When tetragonal magnesium zinc vanadium oxide (Mg30ZnVO32) in P4/mmm, tetragonal is calculated with r2SCAN+U shifted to the HSE06 gap, the optical absorption edge at 1 μm⁻¹ (direct transitions only) is 6.21 eV, the calculated absorption threshold measured from the band-gap energy is 3.05 eV, the optical absorption edge at 10 μm⁻¹ (direct transitions only) is 6.69 eV, the direct absorption coefficient at 589 nm is 0.00 per μm and the limiting efficiency of a 0.5-micrometre-thick solar cell based on the direct absorption spectrum is 0.0 %.
We ran r2SCAN on antiperovskite Nd3InN (remark: metallic, and in good metals electrons carry most of the heat) and found that its electronic thermal conductivity from the Wiedemann–Franz law at 300 K is 24 W/(m K), its ratio of bulk modulus to shear modulus is 1.42, its longitudinal sound velocity vL is 4.62 km s⁻¹, its vt is 2.78 km s⁻¹, its average elastic wave velocity vm is 3.08 km s⁻¹, its Debye temperature is 312 K and its theoretical minimum κL is 0.66 W/(m K).